At the BLYP level, the (100) face of TiNbO4 in I-4m2 (5.9 Å film) shows a magnetic moment of 0.00 μB per atom.
At the LDA level, a (111) film of Ni (about 14 Å thick, with Fe for the outermost Ni) (remark: doubtful) shows a magnetic moment of 1.03 μB per atom.
At the rVV10 level, an atomically thin sheet of VMoO5 in P4/n (2 layers) shows a magnetic moment of 0.14 μB per atom.
According to PBEsol, a (100)-oriented film of Fe4Ni (about 12 Å thick ({211} on the underlying cubic axes)) has a magnetic moment of 2.19 μB per atom.
At the PBEsol level, TiReFeCo in P4mm shows a magnetic moment of 0.57 μB per atom.
According to PBEsol, Ti2NbVO8 in P1 has a magnetic moment of 0.16 μB per atom.
According to PBE, the (101) face of tetrataenite (NiFe) (4.1 Å film) has a magnetic moment of 1.75 μB per atom.
According to PBEsol, the (110) face of Fe2PtNi in Pmmm (6.4 Å film) has a magnetic moment of 1.69 μB per atom.
At the PBE level, MoMn in Cmmm shows a magnetic moment of 0.65 μB per atom.
At the PBEsol level, CoPd in Pmmm shows a magnetic moment of 1.05 μB per atom. As measured, CoPd (Fm-3m) has a saturation moment per atom of 1.16 μB (extrapolated to 0 K and infinite field, magnetic induction).
At the LDA level, the (100) face of MnFeNi2 in I-4m2 (7.0 Å film) (remark: not the ground state; doubtful) shows a magnetic moment of 0.88 μB per atom.
At the PBE level, the (101) surface of Co2B in I4/mcm (6.5 Å film) shows a magnetic moment of 0.75 μB per atom.
According to r2SCAN, the (100) face of Ni2MnGa in I4/mmm (5.6 Å film) has a magnetic moment of 1.15 μB per atom.
At the LDA level, Na2Li4MnCl8 in I4/mmm shows a magnetic moment of 0.33 μB per atom.
At the PBE level, the (11-20) face of Co2Pd in P-3m1 (5.1 Å film) shows a magnetic moment of 1.30 μB per atom.
At the PBE level, tetragonal Sr2NiWO6 (remark: not the ground state) shows a magnetic moment of 0.20 μB per atom.
According to PBE, V3CrTe6 in R-3 has a magnetic moment of 0.91 μB per atom.
According to PBEsol, the (110) face of Mn2ZnAl in P4/mmm (5.7 Å film) has a magnetic moment of 1.43 μB per atom.
According to AM05, the (10-10) face of L11 NiCu in R-3m (3.6 Å film) has a magnetic moment of 0.25 μB per atom.
At the PBE level, the (110) surface of NiCoAl in F-43m (3.9 Å film) shows a magnetic moment of 0.58 μB per atom.
At the r2SCAN level, CdCuAl4O8 in F-43m shows a magnetic moment of 0.07 μB per atom.
According to AM05, a (001)-oriented film of FeSb2 (about 8 Å thick, with Cr for the outermost Fe) has a magnetic moment of 0.74 μB per atom.
At the rev-vdW-DF2 level, an atomically thin sheet of rhombohedral CrCl3 (1 layer) shows a magnetic moment of 0.75 μB per atom.
According to LDA, HfVS4 in P2/m has a magnetic moment of 0.13 μB per atom.